First-principles data

water-solvated [FeF₂(OH)(H₂O)₃] complex, distorted octahedral, sextet
functional: ωB97M-V/SMD//B3LYP-D4 with no outer waters
IAO-derived charge on the iron atom: 1.92 e
average IAO charge per F ligand: -0.76 e
⟨q_IAO⟩ of the H₂O ligands: 0.09 e
hydroxide ligand IAO charge: -0.66 e
net atomic charge of the most positive H from IAO population analysis: 0.434 e
net spin population (α − β) on Fe: 4.31

YCuP₂ (P4/nmm), r²SCAN geometry
functional: LAK + Boltzmann transport with a constant mean free path
remark: not checked against measurements
orbital magnetoresistance with the field perpendicular to the current (three-axis average, field × mean free path = 100 T nm): 0.70 %
orbital magnetoresistance with the field perpendicular to the current (three-axis average, field × mean free path = 1000 T nm): 40 %
orbital Δρ/ρ (B ∥ I, three-axis average, Bℓ = 100 T nm): 0.098 %
orbital Δρ/ρ (B ∥ I, three-axis average, Bℓ = 1000 T nm): 1.6 %